Simulation summary

additional F atom in a-Ti₃₅Al₁₅N₅₀, in one cell, at the most stable site, with nearby atoms Al 1.84, Ti 2.15, Ti 2.35, Ti 2.47 Å away, without zero-point energy | RPBE on rescaled r2SCAN geometries (remark: not checked against measurements; a learned potential made the glass) | solution energy per atom at the most stable site relative to F₂ gas: -4.42 eV
an extra C atom in amorphous W2N, in one cell, at the most stable site, with nearby atoms W 2.04, W 2.10, W 2.21, W 2.30, W 2.30, W 2.37 Å away, without zero-point energy | PBEsol on rescaled r2SCAN geometries (remark: not checked against measurements; the glass itself settled at a site, which makes this unsure; a learned potential made the glass) | solution energy at the most stable site (per atom, from diamond): -0.71 eV
an extra Cl atom in amorphous WSi2, in one cell, at the most stable site, with nearby atoms W 2.40, W 2.47, Si 2.81 Å away, without zero-point energy | r²SCAN (remark: not checked against measurements; the glass itself settled at a site, which makes this unsure; a site's energy may be too low, if the glass itself settled; a most stable site has a host atom moved to another place, and a lower one may have been missed; a learned potential made the glass) | solution energy per atom at the most stable site relative to Cl₂ gas: 0.97 eV
additional F atom in a-Mo₂C, mean of the supercells, without zero-point correction | r²SCAN (remark: not checked against measurements; a most stable site has a host atom moved to another place, and a lower one may have been missed; a site's energy may be too low, if the glass itself settled; a learned potential made the glass) | solution energy per atom at the most stable site relative to F₂ gas: -1.97 eV
additional H atom in a-Ta₂N, 1 cell, minimum-energy site, neighbor distances d(Ta) = 1.90, 2.04, 2.05 Å, excl. ZPE | PBEsol on rescaled r2SCAN geometries (remark: not checked against measurements; a learned potential made the glass) | solution energy per atom at the most stable site relative to H₂ gas: -0.74 eV
additional O atom in a-Ru₃₇Ta₃₇N₂₆, 1 cell, minimum-energy site, neighbor distances d(Ta) = 2.05, 2.15, 2.17 Å, excl. ZPE | PBEsol on rescaled r2SCAN geometries (remark: not checked against measurements; a learned potential made the glass) | absorption energy per atom at the most stable site relative to triplet-state O₂ gas: -3.65 eV
an extra N atom in amorphous Ta4N5, in one cell, at the most stable site, with nearby atoms Ta 1.98, Ta 1.99, Ta 2.05, Ta 2.07 Å away, without zero-point energy | RPBE on rescaled r2SCAN geometries (remark: not checked against measurements; a learned potential made the glass) | solution energy per atom at the most stable site relative to N₂ gas: -1.20 eV
additional B atom in a-MoN, in one cell, at the most stable site, with nearby atoms N 1.46, N 1.50, Mo 2.30, Mo 2.41, Mo 2.48, Mo 2.51, Mo 2.56, Mo 2.61 Å away, without zero-point energy | PBEsol on rescaled r2SCAN geometries (remark: not checked against measurements; a learned potential made the glass) | solution energy at the most stable site (per atom, from α-rhombohedral B): -1.36 eV
an extra F atom in amorphous TiSi, in one cell, at the most stable site, with nearby atoms Ti 2.05, Ti 2.15, Ti 2.16, Ti 2.24 Å away, without zero-point energy | r²SCAN (remark: not checked against measurements; a learned potential made the glass) | solution energy per atom at the most stable site relative to F₂ gas: -3.38 eV
an extra O atom in amorphous W36Si14N50, in one cell, at the most stable site, with nearby atoms Si 1.66, W 2.16, W 2.60, W 2.61 Å away, without zero-point energy | RPBE on rescaled r2SCAN geometries (remark: not checked against measurements; a learned potential made the glass) | absorption energy per atom at the most stable site relative to triplet-state O₂ gas: -3.21 eV
additional F atom in a-WN, in one cell, at the most stable site, with nearby atoms W 2.04, W 2.04, N 2.32, N 2.34 Å away, without zero-point energy | r²SCAN (remark: not checked against measurements; a learned potential made the glass) | solution energy per atom at the most stable site relative to F₂ gas: -2.85 eV
additional N atom in a-Ta₃₆Si₁₄N₅₀, in one cell, at the most stable site, with nearby atoms Si 1.72, Ta 2.01, Ta 2.08, Ta 2.21 Å away, without zero-point energy | PBEsol on rescaled r2SCAN geometries (remark: not checked against measurements; a learned potential made the glass) | solution energy per atom at the most stable site relative to N₂ gas: -1.57 eV
an extra O atom in amorphous TiN, in one cell, at the most stable site, with nearby atoms Ti 1.91, Ti 1.95, Ti 2.31 Å away, without zero-point energy | RPBE on rescaled r2SCAN geometries (remark: not checked against measurements; a most stable site has a host atom moved to another place, and a lower one may have been missed; a learned potential made the glass) | absorption energy per atom at the most stable site relative to triplet-state O₂ gas: -4.28 eV
additional Cl atom in a-Ta₃₆Si₁₄N₅₀, in one cell, at the most stable site, with nearby atoms Ta 2.52, Ta 2.54, Ta 2.75, N 2.84, Ta 2.86, N 2.87, N 2.88 Å away, without zero-point energy | PBEsol on rescaled r2SCAN geometries (remark: not checked against measurements; a most stable site has a host atom moved to another place, and a lower one may have been missed; a learned potential made the glass) | solution energy per atom at the most stable site relative to Cl₂ gas: -1.98 eV
an extra Cl atom in amorphous TaN, in one cell, at the most stable site, with nearby atoms Ta 2.37, Ta 2.46, Ta 2.55, N 2.64, N 2.68 Å away, without zero-point energy | PBEsol on rescaled r2SCAN geometries (remark: not checked against measurements; the glass itself settled at a site, which makes this unsure; a most stable site has a host atom moved to another place, and a lower one may have been missed; a learned potential made the glass) | solution energy per atom at the most stable site relative to Cl₂ gas: -0.39 eV
additional N atom in a-Ta₂N, mean of the supercells, without zero-point correction | PBEsol on rescaled r2SCAN geometries (remark: not checked against measurements; a learned potential made the glass) | solution energy per atom at the most stable site relative to N₂ gas: -2.49 eV
additional F atom in a-TaN, in one cell, at the most stable site, with nearby atoms Ta 2.16, Ta 2.25, Ta 2.39, N 2.44, N 2.47 Å away, without zero-point energy | RPBE on rescaled r2SCAN geometries (remark: not checked against measurements; a learned potential made the glass) | solution energy per atom at the most stable site relative to F₂ gas: -2.90 eV
additional H atom in a-Ti₆₀Ni₄₀, one cell, deepest site, neighbors: Ti (1.85 Å), Ti (1.87 Å), Ti (1.89 Å), Ti (1.89 Å), ZPE excluded | r²SCAN (remark: this method missed its lab check on diffusion barriers; a learned potential made the glass) | solution energy per atom at the most stable site relative to H₂ gas: -0.78 eV
additional O atom in a-W₂N, mean of the supercells, without zero-point correction | PBEsol on rescaled r2SCAN geometries (remark: not checked against measurements; a cell of the glass isn't fully settled; a learned potential made the glass) | absorption energy per atom at the most stable site relative to triplet-state O₂ gas: -3.05 eV
additional H atom in a-Pd₇₈Cu₆Si₁₆, mean of the supercells, without zero-point correction | RPBE on rescaled r2SCAN geometries (remark: the same calculation in r2SCAN missed its lab check on diffusion barriers; a lowest site has an imaginary mode, so a lower one may exist; a learned potential made the glass) | solution energy per atom at the most stable site relative to H₂ gas: -0.04 eV
an extra C atom in amorphous Ta36Si14N50, mean over cells, without zero-point energy | RPBE on rescaled r2SCAN geometries (remark: not checked against measurements; the glass itself settled at a site, which makes this unsure; a learned potential made the glass) | solution energy at the most stable site (per atom, from diamond): 0.20 eV
an extra O atom in amorphous Ta50Si20N30, in one cell, at the most stable site, with nearby atoms Ta 1.98, Ta 2.08, Ta 2.18, Ta 2.33 Å away, without zero-point energy | r²SCAN (remark: not checked against measurements; the glass itself settled at a site, which makes this unsure; a learned potential made the glass) | absorption energy per atom at the most stable site relative to triplet-state O₂ gas: -3.52 eV
additional O atom in a-WN, 1 cell, minimum-energy site, neighbor distances d(W) = 1.98, 2.07, 2.14 Å, excl. ZPE | PBEsol on rescaled r2SCAN geometries (remark: not checked against measurements; the glass itself settled at a site, which makes this unsure; a learned potential made the glass) | absorption energy per atom at the most stable site relative to triplet-state O₂ gas: -2.63 eV
additional Cl atom in a-Ti₃₇Al₂₇C₃₆, mean of the supercells, without zero-point correction | r²SCAN (remark: not checked against measurements; a site's energy may be too low, if the glass itself settled; a most stable site has a host atom moved to another place, and a lower one may have been missed; a learned potential made the glass) | solution energy per atom at the most stable site relative to Cl₂ gas: -0.69 eV
additional C atom in a-Ti₄₂Si₈N₅₀, one cell, deepest site, neighbors: Si (1.89 Å), Si (1.91 Å), Si (1.93 Å), Si (1.94 Å), ZPE excluded | RPBE on rescaled r2SCAN geometries (remark: not checked against measurements; a site's energy may be too low, if the glass itself settled; a learned potential made the glass) | solution energy at the most stable site (per atom, from diamond): 0.08 eV
additional H atom in a-WSi₂, in one cell, at the most stable site, with nearby atoms W 1.78, Si 1.79, Si 2.55 Å away, without zero-point energy | RPBE on rescaled r2SCAN geometries (remark: not checked against measurements; a learned potential made the glass) | solution energy per atom at the most stable site relative to H₂ gas: 0.11 eV
an extra O atom in amorphous TiSi, in one cell, at the most stable site, with nearby atoms Ti 1.92, Ti 1.97, Ti 2.04, Ti 2.05 Å away, without zero-point energy | RPBE on rescaled r2SCAN geometries (remark: not checked against measurements; a most stable site has a host atom moved to another place, and a lower one may have been missed; a learned potential made the glass) | absorption energy per atom at the most stable site relative to triplet-state O₂ gas: -3.38 eV
additional C atom in a-Ta₂N, mean of the supercells, without zero-point correction | RPBE on rescaled r2SCAN geometries (remark: not checked against measurements; a learned potential made the glass) | solution energy at the most stable site (per atom, from diamond): -1.18 eV
additional B atom in a-Ta₂N, in one cell, at the most stable site, with nearby atoms Ta 2.30, Ta 2.33, Ta 2.36, Ta 2.43, Ta 2.44, Ta 2.47, Ta 2.49 Å away, without zero-point energy | r²SCAN (remark: not checked against measurements; a learned potential made the glass) | solution energy at the most stable site (per atom, from α-rhombohedral B): -1.61 eV
additional H atom in a-Pd₈₀Si₂₀, in one cell, at the most stable site, with nearby atoms Pd 1.76, Pd 1.94, Pd 1.96, Pd 2.05, Pd 2.15 Å away, without zero-point energy | PBEsol on rescaled r2SCAN geometries (remark: the same calculation in r2SCAN missed its lab check on diffusion barriers; a learned potential made the glass) | solution energy per atom at the most stable site relative to H₂ gas: -0.38 eV
additional N atom in a-Ru₅₀Ta₅₀, mean of the supercells, without zero-point correction | PBEsol on rescaled r2SCAN geometries (remark: not checked against measurements; a learned potential made the glass) | solution energy per atom at the most stable site relative to N₂ gas: -2.09 eV
additional H atom in a-Ir₄₅Ta₅₅, 1 cell, minimum-energy site, neighbor distances d(Ta) = 1.95, 1.95, 1.98 Å, excl. ZPE | r²SCAN (remark: this method missed its lab check on diffusion barriers; a learned potential made the glass) | solution energy per atom at the most stable site relative to H₂ gas: -0.57 eV